## film of hexagonal LiPd(0001) on orthorhombic GeAsSe(001)
r²SCAN+rVV10 results
shortest interatomic distance across the interface: 2.33 angstrom
interface dipole potential step ΔV: -1.13 eV